Computed values

Task: estimate the r2SCAN+rVV10 result for GaSiSe3 (P-31m, No. 162).
Answer: elastic constant C11 128 GPa, elastic constant C12 43.0 GPa, elastic constant C13 8.2 GPa, elastic constant C33 34.0 GPa, elastic constant C44 6.4 GPa and elastic constant C15 0.9 GPa

Task: estimate the r2SCAN result for Nd3Zn11 (Immm).
Answer: elastic constant C11 155 GPa, elastic constant C12 59.8 GPa, elastic constant C13 27.3 GPa, elastic constant C22 109 GPa, elastic constant C23 63.4 GPa and elastic constant C33 136 GPa

Task: estimate the r2SCAN result for Mn3Pd4Pt (Cmmm).
Answer: elastic constant C11 216 GPa, elastic constant C12 144 GPa, elastic constant C13 131 GPa, elastic constant C22 215 GPa, elastic constant C23 115 GPa and elastic constant C33 209 GPa

Task: estimate the r2SCAN+rVV10 result for the calcium silver tin selenide CaAg2SnSe4 (I222, No. 23).
Answer: elastic constant C44 3.9 GPa, elastic constant C55 10.8 GPa and elastic constant C66 3.2 GPa

Q: What does r2SCAN give for CaBi7Ti6O24 (P1)?
A: The elastic constant C44 is 49.3 GPa, the elastic constant C55 is 63.3 GPa, the elastic constant C66 is 58.8 GPa, the elastic constant C14 is -7.1 GPa, the elastic constant C15 is 0.7 GPa and the elastic constant C16 is -3.5 GPa.

Task: estimate the r2SCAN result for the Ba-Ir-Zn compound Ba3Ir4Zn2 (C2/m, No. 12).
Answer: elastic constant C46 6.7 GPa

Task: estimate the r2SCAN result for copper(II) tantalate (P-1, No. 2).
Answer: elastic constant C45 14.6 GPa, elastic constant C46 5.1 GPa and elastic constant C56 13.6 GPa

Task: estimate the r2SCAN+rVV10 result for C14H11KO4 (C2/c).
Answer: elastic constant C46 0.2 GPa

Task: estimate the r2SCAN result for NiPd5Zn6 (Cmmm).
Answer: elastic constant C11 231 GPa, elastic constant C12 116 GPa, elastic constant C13 146 GPa, elastic constant C22 231 GPa, elastic constant C23 145 GPa and elastic constant C33 184 GPa

Task: estimate the r2SCAN result for the bismuth manganese rhodium oxide Bi2MnRhO8 (Cmmm, No. 65).
Answer: elastic constant C11 381 GPa, elastic constant C12 19.1 GPa, elastic constant C13 167 GPa, elastic constant C22 340 GPa, elastic constant C23 94.2 GPa and elastic constant C33 357 GPa

Task: estimate the r2SCAN+U result for the barium zinc iron oxide Ba3ZnFe2O9 (P-3m1, No. 164).
Answer: elastic constant C11 237 GPa, elastic constant C12 84.7 GPa, elastic constant C13 65.4 GPa, elastic constant C33 247 GPa, elastic constant C44 58.4 GPa and elastic constant C14 24.2 GPa

Task: estimate the r2SCAN result for the strontium zinc germanide Sr3Zn4Ge2 (C2/m, No. 12).
Answer: elastic constant C46 -6.0 GPa

Q: What does r2SCAN give for Ba2PtSn (P21/m) (remark: elastically unstable)?
A: The elastic constant C44 is -3.0 GPa, the elastic constant C55 is 14.3 GPa, the elastic constant C66 is -2.0 GPa, the elastic constant C15 is -3.6 GPa, the elastic constant C25 is -5.0 GPa and the elastic constant C35 is -2.6 GPa.

Task: estimate the r2SCAN result for the Ca-Rh-Ga compound Ca2Rh2Ga3 (C2/m, No. 12).
Answer: elastic constant C46 3.7 GPa

Task: estimate the r2SCAN result for the strontium rhodium oxide Sr3RhO6 (C2/m, No. 12).
Answer: elastic constant C44 47.9 GPa, elastic constant C55 56.5 GPa, elastic constant C66 1.8 GPa, elastic constant C15 9.0 GPa, elastic constant C25 -14.7 GPa and elastic constant C35 -22.0 GPa

Q: What does r2SCAN give for the Ba-Ca-Pd compound Ba3CaPd (Pm-3m, No. 221)?
A: The elastic constant C11 is 30.8 GPa, the elastic constant C12 is 10.0 GPa and the elastic constant C44 is 9.4 GPa.